1. hydroxylated α-Al2O3(0001) slab carrying 15.3 bridging OH groups per square nanometer of surface, Al atom (in C4H10Al; bonded to 2 C, and to 2 O of the surface) of the adsorbed product of the step O-H* + AlEt3 → O-AlEt2* + C2H6, coverage = 0.73/nm2: r²SCAN ΔSCF on r²SCAN+rVV10 geometries (remark: not checked against measurements; the product may have lower forms) core-level Al 2p3/2 binding-energy shift (relative to Al bonded to 3 C in gaseous AlEt3) -1.86 eV, initial-state part of the Al 2p3/2 shift (relative to Al bonded to 3 C in gaseous AlEt3) -0.97 eV, final-state (screening) part of the Al 2p3/2 shift (relative to Al bonded to 3 C in gaseous AlEt3) -0.89 eV
2. bare, unpassivated (110) NiAl, surface Al atom (bonded to 6 Ni and 4 Al, and to Ga of the adsorbate; 0.1 Å above the adsorbate-free surface's top heavy atom) beside intact adsorbed GaEt3, coverage = 1.08/nm2: PBEsol ΔSCF on r²SCAN+rVV10 geometries (remark: its lab check passed, but had no case like this; at best metastable, as a reacted form is lower) core-level Al 2p3/2 binding-energy shift (relative to the substrate's own line) 0.34 eV